ZrTi3Si4 (space group Cm, no. 8), uniaxial [100] strain of -1% by MACE-MPA-0 (machine-learned potential) -> frequency of the lowest Γ-point optical mode (negative values denote imaginary frequencies) 121.1 cm-1
Ba2AuCu (space group R3m) by optB88-vdW -> frequency of the lowest Γ-point optical mode (negative values denote imaginary frequencies) 53.59 cm-1
Sm2ZnGa (space group P4/mmm, no. 123) by PET-OMat-S (machine-learned potential) -> frequency of the lowest Γ-point optical mode (negative values denote imaginary frequencies) 74.84 cm-1
MgCdHgZnS4 (space group Pm, no. 6) by DFT (PBEsol) -> frequency of the lowest Γ-point optical mode (negative values denote imaginary frequencies) 33.70 cm-1
CoNi2Cu (space group R-3m, no. 166) by r2SCAN meta-GGA -> frequency of the lowest Γ-point optical mode (negative values denote imaginary frequencies) 96.46 cm-1
BaZn2As2 (space group P4/mmm, no. 123) by PET-MAD-S 1.6 (machine-learned potential) (remark: doubtful: it relaxed to a cell whose proportions differ from the given one's by over 8%) -> frequency of the lowest Γ-point optical mode (negative values denote imaginary frequencies) 34.99 cm-1
Ta6NiPt3 (space group Amm2), +1.5% biaxial strain in the (100) plane, other dimensions held by EAM (force field) -> frequency of the lowest Γ-point optical mode (negative values denote imaginary frequencies) 43.93 cm-1
fluorite-type nickel disilicide, -1.5% isotropic strain within the (110) plane by GFN1-xTB (tight binding) -> frequency of the lowest Γ-point optical mode (negative values denote imaginary frequencies) 151.1 cm-1
Zr2AgGa (space group Fm-3m, no. 225) by PET-MAD-S 1.6 (machine-learned potential) -> frequency of the lowest Γ-point optical mode (negative values denote imaginary frequencies) 113.3 cm-1
CaNiCu2 (space group R3m, no. 160) by HSE06 hybrid DFT -> frequency of the lowest Γ-point optical mode (negative values denote imaginary frequencies) 85.92 cm-1
TiCoPdGa (space group I-4m2), at 4 GPa by HSE06 hybrid DFT -> frequency of the lowest Γ-point optical mode (negative values denote imaginary frequencies) 149.4 cm-1
Ba6ZrSe8 (space group Fm-3m) by PET-OMAD-S (machine-learned potential) -> frequency of the lowest Γ-point optical mode (negative values denote imaginary frequencies) 44.20 cm-1, average lattice thermal conductivity at 300 K 1.853 W/(m K), direction-averaged lattice contribution to the thermal conductivity at 300 K with every element isotopically pure 1.863 W/(m K)
LaScPt2 (space group Amm2, no. 38) by HISS -> frequency of the lowest Γ-point optical mode (negative values denote imaginary frequencies) 60.93 cm-1
Al6SbAs5 (space group Cm, no. 8) by PET-MAD-S 1.6 (machine-learned potential) -> frequency of the lowest Γ-point optical mode (negative values denote imaginary frequencies) 50.32 cm-1
CaLaPt2As2 (space group P-3m1, no. 164) by DFT (PBEsol) -> frequency of the lowest Γ-point optical mode (negative values denote imaginary frequencies) 20.33 cm-1
1T-palladium ditelluride, uniaxial [0001] strain of -1.5% by HSE06 hybrid DFT -> frequency of the lowest Γ-point optical mode (negative values denote imaginary frequencies) 57.30 cm-1
Ba3SSe2 (space group Immm, no. 71) by DFT (PBEsol) -> frequency of the lowest Γ-point optical mode (negative values denote imaginary frequencies) 69.06 cm-1, average high-frequency dielectric constant 5.337, average lattice thermal conductivity at 300 K 4.492 W/(m K), direction-averaged lattice contribution to the thermal conductivity at 300 K with every element isotopically pure 4.535 W/(m K), long-wavelength index of refraction (isotropic average) 2.310
SrPt2Cu3 (space group P6/mmm, no. 191), using the SrPt2Au3 cell parameters by BEEF-vdW -> frequency of the lowest Γ-point optical mode (negative values denote imaginary frequencies) 28.99 cm-1
AuPS2 (space group Pm, no. 6) by rev-vdW-DF2 -> frequency of the lowest Γ-point optical mode (negative values denote imaginary frequencies) 92.76 cm-1
Y2NiZnSi2 (space group Pmm2, no. 25), 7.5 GPa by r2SCAN meta-GGA -> frequency of the lowest Γ-point optical mode (negative values denote imaginary frequencies) 122.8 cm-1
AgAuSn8 (space group C222, no. 21), (100)-plane biaxial strain: +2%, cell clamped out of plane by r2SCAN meta-GGA -> frequency of the lowest Γ-point optical mode (negative values denote imaginary frequencies) 27.36 cm-1
CaCu4Cd (space group F-43m, no. 216) by DFT (PBEsol) -> frequency of the lowest Γ-point optical mode (negative values denote imaginary frequencies) 101.8 cm-1
PtAu2 (space group P-3m1, no. 164) by PBEsol+SOC -> frequency of the lowest Γ-point optical mode (negative values denote imaginary frequencies) 54.80 cm-1
molybdenum mononitride (space group P63/mmc, no. 194), +1% uniaxial deformation along [0001], cell otherwise fixed by r2SCAN meta-GGA -> frequency of the lowest Γ-point optical mode (negative values denote imaginary frequencies) 109.3 cm-1
Cu2HgSiSeTe3 (space group Cm), -1.2% uniaxial strain along [100] by PET-OMAD-S (machine-learned potential) -> frequency of the lowest Γ-point optical mode (negative values denote imaginary frequencies) 33.06 cm-1
Ag2CdI4 (space group I-42m), +1.2% biaxial strain in the (100) plane by HISS -> frequency of the lowest Γ-point optical mode (negative values denote imaginary frequencies) 28.94 cm-1
WCdInF6 (space group P312, no. 149) by PET-OMat-S (machine-learned potential) (remark: doubtful: it relaxed to a cell whose proportions differ from the given one's by over 8%) -> frequency of the lowest Γ-point optical mode (negative values denote imaginary frequencies) 15.56 cm-1
scandium orthotantalate (space group I-4m2, no. 119), uniaxial [001] strain of -1.5% by PET-OMAD-S (machine-learned potential) -> frequency of the lowest Γ-point optical mode (negative values denote imaginary frequencies) 104.4 cm-1, average lattice thermal conductivity at 300 K 13.04 W/(m K), lattice thermal conductivity κ_⊥ (normal to c) at 300 K 17.34 W/(m K), phonon thermal conductivity along the c-axis at 300 K 4.437 W/(m K), direction-averaged lattice contribution to the thermal conductivity at 300 K with every element isotopically pure 13.04 W/(m K)
Sn5S3Se2 (space group C2/m, no. 12) by PET-OMAD-S (machine-learned potential) -> frequency of the lowest Γ-point optical mode (negative values denote imaginary frequencies) 26.72 cm-1
cubic titanium trialuminide, uniaxial [110] strain of +1% by MEAM (force field) -> frequency of the lowest Γ-point optical mode (negative values denote imaginary frequencies) 218.1 cm-1
W4Mo (space group Fmmm), +0.8% uniaxial strain along [010] by PET-OMAD-S (machine-learned potential) -> frequency of the lowest Γ-point optical mode (negative values denote imaginary frequencies) 73.05 cm-1
osmium disilicide (space group Fm-3m, no. 225) by DFT (PBEsol) -> frequency of the lowest Γ-point optical mode (negative values denote imaginary frequencies) 247.2 cm-1